Calculated properties

| Compound | Symmetry | Method | Result |
|---|---|---|---|
| rhombohedral Co6Pd | R-3m | DFT-PBEsol | C13 129.3 GPa; C33 431.1 GPa; C44 91.63 GPa; maximum local spin moment 1.761 μ_B; polycrystalline Poisson's ratio ν (Hill average) 0.294; polycrystalline longitudinal sound velocity 6.230 km/s |
| tetragonal HfVAu4 | P4/mmm | DFT-PBEsol | C13 130.1 GPa; C33 303.2 GPa; C44 78.16 GPa; maximum local spin moment 1.754 μ_B; polycrystalline Poisson's ratio ν (Hill average) 0.374 |
| tetragonal CaMnFeSi2 | I-4m2 | DFT-PBEsol | C13 86.86 GPa; C33 178.1 GPa; C44 78.16 GPa; maximum local spin moment 1.953 μ_B; polycrystalline Poisson's ratio ν (Hill average) 0.272 |
| rhombohedral CdGaAsS | R3m | DFT-PBEsol | C13 38.89 GPa; C33 126.7 GPa; C44 24.79 GPa; polycrystalline Poisson's ratio ν (Hill average) 0.302; polycrystalline longitudinal sound velocity 4.522 km/s; vt (polycrystal) 2.406 km/s |
| Fe2Co2Pd | I4/mmm | DFT-r2SCAN | C13 158.6 GPa; C33 242.7 GPa; C44 129.2 GPa; maximum local spin moment 2.916 μ_B; polycrystalline Poisson's ratio ν (Hill average) 0.297; polycrystalline longitudinal sound velocity 5.765 km/s |
| BaMnP | P4/nmm | DFT-PBEsol | C13 13.88 GPa; C33 36.65 GPa; C44 3.78 GPa; maximum local spin moment 1.563 μ_B; polycrystalline Poisson's ratio ν (Hill average) 0.299 |
| tetragonal Fe2CoB2 | P4/mbm | DFT-PBEsol | C13 227.9 GPa; C33 331.3 GPa; C44 210.8 GPa; maximum local spin moment 1.621 μ_B; polycrystalline Poisson's ratio ν (Hill average) 0.295; polycrystalline longitudinal sound velocity 7.550 km/s |
| tetragonal W2IrPt | P4/mmm | DFT-PBEsol | C13 230.5 GPa; C33 565.1 GPa; C44 223.5 GPa; polycrystalline Poisson's ratio ν (Hill average) 0.268; polycrystalline longitudinal sound velocity 5.321 km/s; vt (polycrystal) 2.996 km/s |